* Au (gold), under 8 GPa: PBE density of states within about 0.2 eV of the Fermi energy 0.273 states/eV per atom, average Fermi velocity 13.67 10⁵ m/s, direction-averaged ω<sub>p</sub> 9.165 eV, product of resistivity and electron mean free path, averaged over directions 8.136 10⁻¹⁶ Ω m² [lab value: Au (Fm-3m) at ambient pressure: plasma energy 8.7 eV]
* VNbCN (P3m1): AM05 density of states within about 0.2 eV of the Fermi energy 0.506 states/eV per atom, average Fermi velocity 3.706 10⁵ m/s
* CrB-type calcium monosilicide, under 2 GPa: PBE density of states within about 0.2 eV of the Fermi energy 0.450 states/eV per atom
* MoPt<sub>2</sub> (Immm): optB88-vdW density of states within about 0.2 eV of the Fermi energy 0.597 states/eV per atom, average Fermi velocity 5.501 10⁵ m/s
* B2 ruthenium aluminide (Pm-3m): r2SCAN density of states within about 0.2 eV of the Fermi energy 0.758 states/eV per atom, average Fermi velocity 5.804 10⁵ m/s, direction-averaged ω<sub>p</sub> 8.023 eV, product of resistivity and electron mean free path, averaged over directions 5.566 10⁻¹⁶ Ω m²
* Ag<sub>2</sub>Sn (Fm-3m): PBE density of states within about 0.2 eV of the Fermi energy 0.407 states/eV per atom, average Fermi velocity 10.75 10⁵ m/s
* B2 TaW: PBEsol density of states within about 0.2 eV of the Fermi energy 0.678 states/eV per atom, average Fermi velocity 7.211 10⁵ m/s, direction-averaged ω<sub>p</sub> 8.242 eV, product of resistivity and electron mean free path, averaged over directions 6.122 10⁻¹⁶ Ω m²
* HfWAlC (P-6m2): PBEsol density of states within about 0.2 eV of the Fermi energy 0.535 states/eV per atom, Voigt–Reuss–Hill shear modulus 118.9 GPa, Hill Young's modulus E<sub>H</sub> 293.6 GPa, elastic constant C<sub>11</sub> 335.2 GPa, elastic constant C<sub>12</sub> 96.89 GPa, elastic constant C<sub>13</sub> 123.5 GPa
* TiHfCN (P4/mmm): r2SCAN density of states within about 0.2 eV of the Fermi energy 0.277 states/eV per atom, average Fermi velocity 7.084 10⁵ m/s, Voigt–Reuss–Hill shear modulus 203.0 GPa, Hill Young's modulus E<sub>H</sub> 486.7 GPa, elastic constant C<sub>11</sub> 555.0 GPa, elastic constant C<sub>12</sub> 163.4 GPa
* AlB2-type molybdenum diboride: PBEsol density of states within about 0.2 eV of the Fermi energy 0.483 states/eV per atom, average Fermi velocity 6.551 10⁵ m/s, Voigt–Reuss–Hill shear modulus 170.2 GPa, Hill Young's modulus E<sub>H</sub> 433.9 GPa, elastic constant C<sub>11</sub> 610.8 GPa, elastic constant C<sub>12</sub> 141.4 GPa [lab value: MoB2 (phase not stated): Young's modulus 569 GPa]
* Pt3Ni2 (P-3m1), on the lattice of Al3Ni2: PBEsol density of states within about 0.2 eV of the Fermi energy 1.700 states/eV per atom
* TiAgCuRu (P4mm): PBEsol density of states within about 0.2 eV of the Fermi energy 0.329 states/eV per atom, average Fermi velocity 3.795 10⁵ m/s, Voigt–Reuss–Hill shear modulus 62.75 GPa, Hill Young's modulus E<sub>H</sub> 167.7 GPa, elastic constant C<sub>11</sub> 226.1 GPa, elastic constant C<sub>12</sub> 175.4 GPa
* Nb<sub>2</sub>HfC (P6<sub>3</sub>/mmc): PBE density of states within about 0.2 eV of the Fermi energy 0.997 states/eV per atom
* CsCl-type LuHg (Pm-3m): optB88-vdW density of states within about 0.2 eV of the Fermi energy 0.697 states/eV per atom, average Fermi velocity 5.004 10⁵ m/s
* D022 vanadium trialuminide, +3% (001) biaxial strain, out-of-plane dimension fixed: r2SCAN (remark: doubtful) density of states within about 0.2 eV of the Fermi energy 0.175 states/eV per atom
* AlAg (P4/nmm), at the lattice parameters of TiAg: SCAN density of states within about 0.2 eV of the Fermi energy 0.375 states/eV per atom, average Fermi velocity 9.208 10⁵ m/s